DFT results

| Compound | Space group | Method | Result |
|---|---|---|---|
| MgPdSn$_3$ | #12 | r2SCAN meta-GGA | quadrupole coupling size (Pd) 31.8 MHz; highest NQR line (Pd) 9.48 MHz |
| Ni2IrB | Cmcm | r2SCAN meta-GGA | quadrupole coupling size (B) 0.517 MHz; highest NQR line (B) 0.277 MHz |